First-principles data

K$_{4}$O$_{6}$SSe (P3m1, trigonal), under biaxial strain of -3% in the (0001) plane, other dimensions fixed by MS0 => calculated minimum vertical band gap 5.075 eV
CdMgSe$_{2}$ (Pmc2$_{1}$, orthorhombic) by DFT (r2SCAN) => minimum optical phonon frequency ω$_{min}$ at the Γ point (imaginary modes negative) 36.24 cm-1
C$_{2}$GeMo$_{4}$Sn (P-6m2, hexagonal) by r²SCAN+SOC => ΔH$_{f}$ -0.05 eV/atom
AuCu (P6/mmm, hexagonal) by hybrid DFT (HSE06) (remark: without LO-TO splitting) => ω$_{max}$(Γ) 230 cm-1
As$_{4}$Ge$_{4}$NbTaTi$_{2}$ (I4mm, tetragonal) by DFT (r2SCAN) => ΔH$_{f}$ -0.54 eV/atom
AsMnV (P4/nmm, tetragonal) by DFT (r2SCAN) => ΔH$_{f}$ -0.50 eV/atom
Cu2ZrTe3 (C2/m), at 8 GPa by MACE-MPA-0 (machine-learned potential) (remark: without LO-TO splitting) => ω$_{max}$(Γ) 227 cm-1
GeK$_{2}$SeTe (P2$_{1}$/m, monoclinic) by PET-OMat-S (machine-learned potential) => mean atomic volume 37.9 Å^3/atom
SiTe$_{2}$ (Ibam, orthorhombic), -1.5% isotropic strain within the (001) plane by vdW-DF3-opt1 => mean atomic volume 31.9 Å^3/atom
KAlSbH (R3m) by PBEsol+D4 => electron band mass 0.38 m_0
F$_{6}$Se (Im-3m, cubic), at 8 GPa by HSE06+D3 => minimum optical phonon frequency ω$_{min}$ at the Γ point (imaginary modes negative) -109.0 cm-1
AlHgISe (P3m1, trigonal) by DFT (PBEsol) (remark: doubtful: it relaxed to a cell whose proportions differ from the given one's by over 8%; without LO-TO splitting) => ω$_{max}$(Γ) 430 cm-1